Computed values

[DFT (PBEsol)] Ag2Au6InSb (C2): density of states within about 0.2 eV of the Fermi level = 0.266 states/eV per atom
[rSCAN] KN3 (R-3m) (remark: doubtful: it includes the strain energy of another functional's geometry): formation energy = -0.2 eV/atom; vs lab value: KN3 (I4/mcm): formation enthalpy -0.33 kcal/mol
[DFT (PBEsol)] PrSbSc (I4/mmm) (remark: doubtful): lattice constant c = 16.48 Å
[hybrid DFT (HSE06)] Co2Au5Si (Pbam): calculated band gap = 0.0 eV
[DFT (PBEsol)] Ti4W5 (P-3m1), +2% biaxial strain in the (10-10) plane: volume = 16 Å³/atom
[DFT (r2SCAN)] FTeY (P6_3/mmc): formation energy = -2.9 eV/atom
[SCAN+rVV10] Ni2SiV (P2_1/m): density of states within about 0.2 eV of the Fermi level = 0.607 states/eV per atom
[DFT (r2SCAN)] Pt3Sc4Zn (P4/mmm), -1.6% (001) biaxial strain: lattice constant a = 3.282 Å, lattice constant c = 13.11 Å, density = 9.768 g/cm³, mean distance to the nearest neighbour = 2.829 Å, shortest distance from Sc to its first shell of neighbours = 2.816 Å, longest distance from Sc to its first shell of neighbours = 3.374 Å